- monoclinic zirconia (P2_1/c), La_Zr–C_O complex, charge state +3, at the O site coordinated by 3 Zr at 2.05–2.16 Å: DFT (r2SCAN) Zr Bader charge (one atom, 3.2 Å from the defect center) 2.62 e, Zr Bader charge (one atom, 3.3 Å from the defect center) 2.62 e, ⟨q_Bader⟩ over 2 O atoms at 3.3 Å from the defect centre -1.30 e, O Bader charge (one atom, 3.5 Å from the defect center) -1.32 e, O Bader charge (one atom, 3.6 Å from the defect center) -1.34 e, O Bader charge (one atom, 3.7 Å from the defect center) -1.34 e